indium aluminum phosphide (In4Al3P7) (space group R3m, rhombohedral), v_P^{0} (site 5 of 7), supercell size: 42 atoms
functional: SOGGA
remark: doubtful: the moment doesn't fit the electron count, so bands are partly filled on this k-mesh
calculated E_LUMO − E_HOMO: 0.000 eV

scandium manganese aluminum sulfide (ScMnAlS4) (space group Imma, orthorhombic), Sc_Mn^{0}, supercell size: 28 atoms
functional: DFT-r2SCAN
remark: doubtful: the moment doesn't fit the electron count, so bands are partly filled on this k-mesh
calculated E_LUMO − E_HOMO: 0.000 eV

SnBGe10 (space group P1), close pair
functional: DFT (LDA)
calculated E_LUMO − E_HOMO: 0.000 eV

cadmium mercury telluride (CdHg5Te6) (space group P1, triclinic), Cu_Hg (site 3 of 5), substitution level 1/10
functional: DFT-HSE06
calculated E_LUMO − E_HOMO: 0.000 eV

SnPt2S2Se4 (space group P3m1, trigonal), v_Se^{0} (site 2 of 4), supercell size: 36 atoms
functional: DFT (LDA)
calculated E_LUMO − E_HOMO: 0.000 eV

In5AsSb4 (space group Cm, monoclinic), v_Sb^{0} (site 2 of 2), supercell size: 30 atoms
functional: DFT-r2SCAN
calculated E_LUMO − E_HOMO: 0.000 eV

TiPdPb (space group F-43m), neutral Ti-on-Pd antisite, 24-atom cell
functional: LAK
remark: doubtful: the moment doesn't fit the electron count, so bands are partly filled on this k-mesh
calculated E_LUMO − E_HOMO: 0.000 eV

AgInSe2 (space group R-3m), Pb substituting for Ag, 25% Pb
functional: r2SCAN+rVV10
calculated E_LUMO − E_HOMO: 0.000 eV

Ta2Te2Se, v_Te^{0} (site 1 of 2) in a sheet, supercell size: 30 atoms
functional: DFT (LDA)
calculated E_LUMO − E_HOMO: 0.000 eV

Al2BiSbO8 (space group Cmmm)
functional: DFT-HSE06
calculated E_LUMO − E_HOMO: 2.108 eV

Zn13Fe2S6Se9 (space group P1, triclinic), pair in the far arrangement
functional: TASK
calculated E_LUMO − E_HOMO: 0.861 eV

ZrSn4S2Se8 (space group P3m1, trigonal), v_Sn^{0} (site 3 of 4), supercell size: 45 atoms
functional: HISS
remark: doubtful: the result may owe much to the strain of another method's geometry
calculated E_LUMO − E_HOMO: 0.040 eV

magnesium cadmium iodide (MgCdI4) (space group R-3m, rhombohedral), In_Cd, substitution level 1/4
functional: HSE06+D3(BJ)
calculated E_LUMO − E_HOMO: 0.000 eV

SnGe12Si3 (space group Pm, monoclinic)
functional: rVV10
calculated E_LUMO − E_HOMO: 0.045 eV

HgZn3O4 (space group Pmn21), Se substituting for O (site 2 of 3), 1 in 16
functional: DFT-HSE06
calculated E_LUMO − E_HOMO: 1.087 eV

rubidium terbium cadmium telluride (RbTbCdTe3) (space group Cmcm, orthorhombic), v_Te^{0} (4-fold site), supercell size: 36 atoms
functional: DFT-PBEsol
remark: not the ground state; doubtful
calculated E_LUMO − E_HOMO: 0.075 eV

titanium trichloride (space group C2/c, monoclinic), v_Cl^{0} (site 1 of 3), supercell size: 32 atoms
functional: r2SCAN+D3(BJ)-ATM
remark: doubtful: the smearing may have much effect on the result
calculated E_LUMO − E_HOMO: 0.029 eV

lanthanum silver tin sulfide (La3AgSnS7) (space group P63, hexagonal), Cl_S (site 2 of 3), substitution level 1/14
functional: GW (G0W0 from r2SCAN)
calculated E_LUMO − E_HOMO: 1.233 eV

sodium lutetium palladium oxide (NaLuPd6O8) (space group Pm-3, cubic)
functional: DFT-PBEsol
calculated E_LUMO − E_HOMO: 0.000 eV

Na2LaO6I (space group R-3, rhombohedral), N_O, substitution level 1/18
functional: DFT-PBEsol
calculated E_LUMO − E_HOMO: 0.339 eV

strontium arsenide (SrAs) (space group Immm, orthorhombic)
functional: DFT (LDA)
calculated E_LUMO − E_HOMO: 0.000 eV

lutetium palladium arsenide (LuPdAs) (space group P31m, trigonal), Ni_Pd, substitution level 1/9
functional: r2SCAN+rVV10
calculated E_LUMO − E_HOMO: 0.000 eV

MnSbS2Br (space group C2/m, monoclinic), Cr_Mn (next to 4 Br and 2 S), with 16.7% chromium
functional: DFT-HSE06
calculated E_LUMO − E_HOMO: 1.354 eV
net spin magnetisation per cell: 29 μB
largest local magnetic moment (spin contribution): 4.536 μB

1T-PtS2 (space group P-3m1), Si substituting for S, 1 in 18
functional: BEEF-vdW
calculated E_LUMO − E_HOMO: 0.127 eV